NbVO4 (space group I4_1/a) was studied in r2SCAN+rVV10, where its computed band gap equals 0.00 eV. Within GW (G0W0 from r2SCAN), Ba2ZnP2 (space group Ibam) is found to have a computed band gap of 1.42 eV. Within HSE06+D3, α-molybdenum trichloride is found to have a computed band gap of 3.13 eV. Within r2SCAN meta-GGA, RbSc(CO3)2 (space group R-3) is found to have a computed band gap of 4.01 eV. CaGaSn (space group P63/mmc) was studied in r2SCAN meta-GGA, where its computed band gap equals 0.00 eV. Sr2BN2H (space group Cmcm) was studied in r2SCANh, where its computed band gap equals 3.22 eV. cubic sodium molybdate was studied in HSE06 hybrid DFT, where its computed band gap equals 5.98 eV. Experiment gives it an optical gap of 4.57 eV (absorption edge from [F(R)hv]^2 plot, UV-Vis diffuse reflectance). La2Cu2O5 (space group I4_1/amd) was studied in r2SCAN meta-GGA, where its computed band gap equals 0.85 eV.